First-principles data

[HISS] sapphire (alumina), substitutional platinum on the aluminum site (PtAl), net magnetization 1 μB (q = 0), 2 μB (q = -1) (remark: such values missed their lab check): E_rel (q = 0, from the q = -1 geometry) = 1.76 eV, Huang–Rhys factor on the q = 0 potential energy surface, starting from the q = -1 structure = 31, effective phonon frequency ħΩ for charge state 0 in the 0/-1 configuration coordinate diagram = 51 meV, E_rel (q = -1, from the q = 0 geometry) = 1.86 eV, Huang–Rhys factor on the q = -1 potential energy surface, starting from the q = 0 structure = 35, effective phonon frequency ħΩ for charge state -1 in the 0/-1 configuration coordinate diagram = 46 meV
[DD-r²SCAN] ordered Hf0.5Zr0.5O2 (space group Pc), substitutional gallium on the hafnium site complexed with an oxygen vacancy (GaHf–VO), O site, 2 Hf + 1 Zr neighbours at a mean 2.11 Å, net moment 1 μB at charge -2 and 0 μB at charge -3 (remark: it has rearranged away from the named sites; such values missed their lab check): E_rel (q = -2, from the q = -3 geometry) = 0.89 eV, Huang–Rhys factor on the q = -2 potential energy surface, starting from the q = -3 structure = 33, effective phonon frequency ħΩ for charge state -2 in the -2/-3 configuration coordinate diagram = 21 meV, E_rel (q = -3, from the q = -2 geometry) = 0.81 eV, Huang–Rhys factor on the q = -3 potential energy surface, starting from the q = -2 structure = 27, effective phonon frequency ħΩ for charge state -3 in the -2/-3 configuration coordinate diagram = 22 meV